amorphous InGaZnO4, 11 O atoms (those within 4 Å of the defect) at an O vacancy (charge +2; the missing O was bonded to 1 In and 3 Zn; nearest metals Zn at 2.2 Å, In at 2.2 Å, Zn at 2.4 Å, Zn at 2.5 Å and Zn at 3.3 Å) by r2SCAN (remark: not checked against measurements; a learned potential made the glass; without the cell's charged background, about 0.2 eV higher per unit of positive charge) -> mean initial-state O 1s binding-energy shift (relative to the same atoms without the defect) 0.40 eV